Simulation summary

[DFT (LDA)] SnGe2C3Si2 (space group P1): mixing energy relative to SnGe5Si2 and SnC5Si2 in the I-4 structure = 81.97 meV per atom